Calculated properties

Q: What does RPBE ΔSCF on r²SCAN+rVV10 geometries give for a Mo atom (in ClMoO2; bonded to 2 O and Cl, and to N and Ta of the surface) of the adsorbed product of the step MoO2Cl2 → MoO2Cl* + Cl* on bare, distorted (100) surface of cubic TaN (surface coverage 0.65 nm⁻²) (remark: not checked against measurements; the thin slab distorts; the surface is metastable, as it has a lower form; the program warned about the relaxation's electronic state; the slab is probably too thin, so it may be 0.4 eV off; the product may have lower forms; less sure for a transition metal in a compound)?
A: The vacuum-referenced Mo 3d5/2 binding-energy shift (work function of the adsorbate-free surface added) vs. gas-phase MoO2Cl2 (Mo bonded to 2 O and 2 Cl) is -7.48 eV.

Task: estimate the r²SCAN on r²SCAN+rVV10 geometries result for the reaction Te-O + H2O → Te-OH + H-O of one molecule with one Te-O bond in amorphous TeO2 network (lowest among the bonds of this kind examined) (remark: barely checked against measurements; a learned potential made the glass; probably about 0.2 eV too low, to judge by coupled cluster on molecules; the molecule may have easier ways to react; a higher saddle may lie on the way).
Answer: TS energy (relative to the isolated molecule and bare glass) 0.29 eV

Q: What does r2SCAN meta-GGA give for Cu in fcc Al (at the Σ5 (001) twist GB) (dopant on Al site, 2.51 dopant atoms/nm²) (remark: the solute changed the boundary's structure)?
A: The shortest copper-aluminum distance is 2.51 Å and the Δδ_n (normal expansion, relative to clean GB) is -0.05 Å.

Q: What does RPBE on r²SCAN geometries give for vacancy-mediated Mn diffusion in W2C (#162) (W-site substitutional–vacancy pair, vacancy also on the W site) (remark: not checked against measurements)?
A: The E_b(solute–vacancy), with E_b > 0 for attraction is 0.11 eV.

Q: What does HSE06 ΔSCF on r²SCAN+rVV10 geometries give for an O atom (bonded to H and C; donating an H bond to O) of intact adsorbed hexafluoroacetylacetone (enol) on amorphous Al2O3 surface at a coverage of 7.2 F atoms per nm² (surface coverage 0.90 nm⁻²) (remark: its lab check passed, but had no case like this; one small patch, and a learned potential made the glass; the surface is metastable, as it has a lower form)?
A: The O 1s binding energy (referenced to the vacuum level of the adsorbate-free surface, calibrated to one measured line) is 540.60 eV and the oxygen 1s core-electron binding energy shift (ΔCEBE) from the same level in the substrate is 2.88 eV.

Q: What does transition-state theory on HSE06-D3(BJ)//r²SCAN+rVV10 with a CCSD(T) cluster correction give for the reaction O-P(NMe2)2* + H2O → O-P(NMe2)(OH)* + HNMe2 (co-reactant's ligand exchange; following O-H* + P(NMe2)3 → O-P(NMe2)2* + HNMe2; the grafted P is bonded to one O of the surface) on hydroxylated α-cristobalite SiO2(101) (single silanols, 4.9 OH/nm²) (in-plane supercell area of 1.63 nm²) (remark: r2SCAN+rVV10 missed its lab check on barriers; a higher saddle may lie on the way; a lower path may exist)?
A: The log10 of the number of barrier crossings per second per free site from the gas at 1 Torr and 100 °C is -13.4, the log10 of the number of barrier crossings per second per free site from the gas at 1 Torr and 200 °C is -9.9, the log10 of the number of barrier crossings per second per free site from the gas at 1 Torr and 300 °C is -7.6, the log10 of the number of barrier crossings per second per free site from the gas at 1 Torr and 400 °C is -6.0, the log10 of the rate constant (s⁻¹) for reaction from the adsorbed state at 100 °C is -12.0 and the log10 of the rate constant (s⁻¹) for reaction from the adsorbed state at 200 °C is -6.6.

Task: estimate the RPBE ΔSCF on r²SCAN+rVV10 geometries result for a surface Mo atom (bonded to 10 Mo, and to 2 C and Ru of the adsorbate; 0.2 Å above the adsorbate-free surface's top heavy atom) beside intact adsorbed RuCp2 on adsorbate-free Mo (110) facet (surface coverage 0.89 nm⁻²) (remark: its lab check passed, but had no case like this; partly dissociated, with a bond stretched by over 18%).
Answer: binding energy of the Mo 3d5/2 photoemission line (zero at the Fermi level, calibrated using one measured line) 228.07 eV and molybdenum 3d5/2 core-electron binding energy shift (ΔCEBE) from the same level in the substrate 0.17 eV

Task: estimate the r²SCAN+rVV10 result for a rearranged form of bare monoclinic ZrO2(001), after adsorbing 8.4 HF per nm² (1.07 nm² cell) (remark: a rebuilt layer, which a real surface needn't reach).
Answer: avg. Bader partial charge prior to modification, surface Zr binding 2 added F 2.61 e, mean QTAIM (Bader) atomic charge of surface Zr in the modified surface, 2 added F attached 2.75 e, mean d(Zr–O) of intact back bonds, pre-modification, surface Zr receiving 2 added F 2.087 Å and final mean length of surviving Zr–O back bonds at surface Zr coordinated by 2 added F 2.167 Å